Simulation summary

Zn3CdHg2S6 [P1]; DFT-LDA (remark: doubtful: it includes the strain energy of another functional's geometry); ΔH_mix relative to Cd2HgS3 (Cmc21) and Zn2HgS3 (Cmc21): 5.468 meV atom⁻¹